Calculated properties

compound, system, theory, remark, result
non-crystalline Ga-Zn oxide of metal composition Ga:Zn = 5:1, "Ga atom (bonded to 5 O; 3.73 Å from the defect) at an O vacancy holding one H (charge +1; as H on metal; the missing O was bonded to 3 Ga; nearest metals Ga at 1.8 Å, Ga at 1.8 Å, Ga at 2.0 Å, Zn at 2.9 Å and Ga at 3.0 Å)", LAK on r²SCAN geometries, such values missed their lab check; a learned potential made the glass, nuclear quadrupole coupling constant C_Q of ⁷¹Ga -17.5 MHz
amorphous Ga2O3, "Ga atom (bonded to 5 O; 2.44 Å from the defect) at an O vacancy holding two H (charge +2; as one H on metal and a hydroxyl; the missing O was bonded to 3 Ga; nearest metals Ga at 1.9 Å, Ga at 2.3 Å, Ga at 2.5 Å, Ga at 2.7 Å and Ga at 2.9 Å)", HSE06 on r²SCAN geometries, such values missed their lab check; a learned potential made the glass, nuclear quadrupole coupling constant C_Q of ⁷¹Ga -5.8 MHz
non-crystalline Ga-Zn oxide of metal composition Ga:Zn = 2:1, "Ga atom (bonded to 4 O; 3.40 Å from the defect) at interstitial H (charge -1; as H on metal; nearest metals Ga at 1.6 Å, Zn at 1.8 Å, Zn at 3.0 Å, Ga at 3.4 Å and Ga at 3.4 Å)", LAK on r²SCAN geometries, "such values missed their lab check; a learned potential made the glass; usually not the lowest form at this charge; the sign means little, as η is near 1", nuclear quadrupole coupling constant C_Q of ⁷¹Ga 19.4 MHz
"amorphous multicomponent oxide with In, Ga and Zn cations in a mole ratio of 1:4:1", "Ga atom (bonded to 4 O; to 5 O without the defect; 3.45 Å from the defect) at an O vacancy (charge +2; the missing O was bonded to 1 In, 1 Ga and 1 Zn; nearest metals Ga at 2.0 Å, Zn at 2.3 Å, In at 2.8 Å, Ga at 3.1 Å and Zn at 3.1 Å)", r2SCAN, such values missed their lab check; a learned potential made the glass; includes a lasting rearrangement of the glass, nuclear quadrupole coupling constant C_Q of ⁷¹Ga 20.7 MHz; η (EFG) 0.40
amorphous In-Ga oxide (In:Ga = 1:5), "Ga atom (bonded to 5 O at 1.88 to 1.97 Å), defect-free, quenched sample 5", HSE06 on r²SCAN geometries, such values missed their lab check; a learned potential made the glass, nuclear quadrupole coupling constant C_Q of ⁷¹Ga 17.4 MHz
non-crystalline Ga-Zn oxide of metal composition Ga:Zn = 1:1, "Ga atom (bonded to 4 O; 3.84 Å from the defect) at an O vacancy holding two H (charge 0; as two H on metals; the missing O was bonded to 2 Ga and 1 Zn; nearest metals Ga at 1.8 Å, Ga at 2.1 Å, Zn at 2.1 Å, Ga at 3.5 Å and Zn at 3.7 Å)", HSE06 on r²SCAN geometries, such values missed their lab check; a learned potential made the glass, nuclear quadrupole coupling constant C_Q of ⁷¹Ga -25.5 MHz